Computed values

rearrangement of Ti(NH$_{2}$)Br$_{4}$* into Ti(HBr)(NH)Br$_{3}$* on the N/Ti termination of TiN(100) by r2SCAN+rVV10//rev-vdW-DF2 (remark: the same calculation in rev-vdW-DF2 missed its lab check) -> forward barrier E$_{a}$,fwd, referenced to the adsorbed reactant 1.45 eV
elementary step Ti(C$_{2}$H$_{4}$)F$_{3}$* + * → TiF$_{3}$* + C$_{2}$H$_{4}$* on Al-terminated Al$_{3}$Ti(110) by r2SCAN+rVV10//rev-vdW-DF2 (remark: the same calculation in rev-vdW-DF2 missed its lab check) -> forward barrier E$_{a}$,fwd, referenced to the adsorbed reactant 0.96 eV
surface reaction HCN_ads → CN_ads + H_ads on single-crystal Rh(111) by optB88-vdW//rev-vdW-DF2 (remark: the same calculation in rev-vdW-DF2 missed its lab check) -> forward barrier E$_{a}$,fwd, referenced to the adsorbed reactant 0.88 eV, transition-state energy referenced to the vapor-phase reactant -0.53 eV
CH$_{3}$NH(ads) → CH$_{3}$(ads) + NH(ads) on mixed-terminated (Al/Sc) Al$_{3}$Sc(111) by r2SCAN+rVV10//rev-vdW-DF2 (remark: the same calculation in rev-vdW-DF2 missed its lab check) -> forward barrier E$_{a}$,fwd, referenced to the adsorbed reactant 1.33 eV